LaSnO (space group P4/nmm)
functional: r²SCAN
remark: metallic, and in good metals electrons carry most of the heat
electronic thermal conductivity by Wiedemann Franz at 300 K: 16 W/(m K)
bulk over shear modulus: 2.34
longitudinal sound speed: 4.03 km/s
transverse sound speed: 2.10 km/s
mean sound speed: 2.35 km/s
Debye temperature: 244 K
minimum lattice thermal conductivity: 0.56 W/(m K)

Pt₄GaSi (space group P4/mmm, No. 123)
functional: r²SCAN
remark: metallic, and in good metals electrons carry most of the heat
electronic thermal conductivity by Wiedemann Franz at 300 K: 250 W/(m K)
bulk over shear modulus: 2.97
longitudinal sound speed: 4.48 km/s
transverse sound speed: 2.16 km/s
mean sound speed: 2.43 km/s
Debye temperature: 288 K
minimum lattice thermal conductivity: 0.78 W/(m K)